Computed values

tetragonal TiNbCN (space group No. 123), (110) facet, 6.5 Å thick layer by DFT-r2SCAN → workfunction 3.26 eV
tetragonal In₂AgSn (space group No. 123), (110) facet, 7.0 Å thick layer by DFT-PBE → workfunction 4.01 eV
trigonal TaWMo₂N₄ (space group No. 156), neutral Vac_Ta defect, simulation box of 32 atoms by DFT-PBEsol → average outward relaxation of the first-neighbor shell around the defect 0.010 Å, maximum host-atom displacement Δr_max 0.088 Å
CeNi2Ge2 (space group I4/mmm) by DFT-PBEsol → formation energy per atom -0.69 eV atom⁻¹
Hf2CN (space group P-1), Cl substituting for C, 1 in 8 by r²SCAN+SOC (remark: doubtful: it includes the strain energy of another functional's geometry) → substitutional energy 2.88 eV
tetragonal NbTe₄ (space group No. 124) by PET-MAD-S 1.6 (machine-learned potential) → formation energy per atom -0.37 eV atom⁻¹
tetragonal SnGeSeTe (space group No. 99) by AM05 (remark: doubtful: it includes the strain energy of another functional's geometry) → formation energy per atom -0.25 eV atom⁻¹
orthorhombic GdYGe₂ (space group No. 38), (010) facet, 4.3 Å thick layer by LDA+U (remark: doubtful: it includes the strain energy of another functional's geometry) → surface energy 1.91 J/m^2